- a-Al2O3 with a surface OH coverage of 7.2 per nm², tricarbonyl(trimethylenemethane)ruthenium adsorbed on a full inhibitor layer of bis(dimethylamino)dimethylsilane (bound by SiMe2(NMe2)2 + H* → SiC4H12N* + C2H7N; 1.8 per nm²), surface cell area 1.11 nm²: r2SCAN+rVV10 (remark: one patch of a glass that a learned potential made; the slab has a lower form) nearest-neighbor distance from the molecule's H to inhibitor C 2.71 Å, vertical distance of the precursor's Ru above the undisturbed layer's highest heavy atom 2.3 Å, Bader net charge of the adsorbate -0.01 e